DFT results

compound; space group; functional; result
W2Co4NiPt; Cmmm; BEEF-vdW; calculated band gap 0.00 eV
Sr2CaLaIr; P4/mmm; HSE06; density of states within about 0.4 eV of the Fermi level 0.618 states/eV per atom